First-principles data

HISS gives Ruᵢ in monoclinic hafnium dioxide (net spin 0 μB at charge 0 and 1 μB at charge -1, in a metastable form at charge -1) (remark: one charge is never the lowest (negative U); such barriers missed their lab check, and real ones can be far lower) a classical electron capture barrier at charge 0 from the configuration coordinate diagram of 0.03 eV and a Marcus barrier height for electron trapping at the defect with charge 0 of 0.03 eV.